Computed values

bond scission of adsorbed SiH<sub>3</sub> that gives SiH<sub>2</sub>* and H* on ruthenium (0001) by r2SCAN+rVV10//rev-vdW-DF2 (remark: the same calculation in rev-vdW-DF2 missed its lab check) -> activation barrier from the adsorbed reactant 0.01 eV